DFT results

- dissociation of adsorbed CO into C and O adatoms on the Al-terminated RuAl(100) surface: optB88-vdW//rev-vdW-DF2 (remark: the same calculation in rev-vdW-DF2 missed its lab check) activation barrier from the adsorbed reactant 0.61 eV, energy of the transition state relative to the gas-phase reactant -0.26 eV
- splitting of surface-bound CuO(acac) into CuO* and acac* at Cu(111), acac: acetylacetonate: RPBE//rev-vdW-DF2 (remark: an earlier saddle may be higher) activation barrier from the adsorbed reactant 0.90 eV
- RuCl2(CO)(a) → RuCl2(a) + CO(a) on the ruthenium (0001) surface: r²SCAN+rVV10//rev-vdW-DF2 (remark: the same calculation in rev-vdW-DF2 missed its lab check) activation barrier from the adsorbed reactant 0.12 eV
- CH3N* ⟶ CH3* + N* at the Ni-terminated (100) facet of δ-phase Ni2Si (lattice constants b < a < c): r²SCAN+rVV10//rev-vdW-DF2 (remark: the same calculation in rev-vdW-DF2 missed its lab check) activation barrier from the adsorbed reactant 1.41 eV
- reaction Ta(N(CH3)2)3(NH3)* → Ta(N(CH3)2)3* + NH3* on N-terminated ε-TaN(10-11): r²SCAN+rVV10//rev-vdW-DF2 (remark: the same calculation in rev-vdW-DF2 missed its lab check) activation barrier from the adsorbed reactant 0.64 eV
- splitting of C2H2(ads) into 2 CH(ads) fragments over Si-terminated tetragonal MoSi2 (112): r²SCAN+rVV10//rev-vdW-DF2 (remark: the same calculation in rev-vdW-DF2 missed its lab check; the surface itself rearranges) activation barrier from the adsorbed reactant 1.20 eV, energy of the transition state relative to the gas-phase reactant -1.39 eV
- the reaction Al(C2H5)2I* → Al(C2H5)2* + I* on Al-terminated Al3Ti(110): RPBE//rev-vdW-DF2 activation barrier from the adsorbed reactant 0.09 eV, energy of the transition state relative to the gas-phase reactant -0.21 eV
- C2H4* → CH2CH* + H* on Mo(110): RPBE//rev-vdW-DF2 activation barrier from the adsorbed reactant 0.47 eV, energy of the transition state relative to the gas-phase reactant -0.47 eV
- the reaction MoO(NH2)Cl2* → MoO(NH2)Cl* + Cl* on Mo/N-terminated β-Mo2N(001): rev-vdW-DF2 (remark: this method missed its lab check; the program warned about an electronic state) activation barrier from the adsorbed reactant 0.56 eV
- reaction Ti(CH3CH(CH3)OH)(CH3CH(CH3)O)(NH2)* → Ti(CH3CH(CH3)O)(NH2)* + CH3CH(CH3)OH* on N/Ti-terminated TiN(100): r²SCAN+rVV10//rev-vdW-DF2 (remark: the same calculation in rev-vdW-DF2 missed its lab check) activation barrier from the adsorbed reactant 0.35 eV
- the reaction CH* → C* + H* on Rh(111): rev-vdW-DF2 (remark: this method missed its lab check) activation barrier from the adsorbed reactant 1.03 eV
- CH3C(O)NC(a) → CH3(a) + CNCO(a) on the cobalt (0001) surface: RPBE//rev-vdW-DF2 activation barrier from the adsorbed reactant 2.34 eV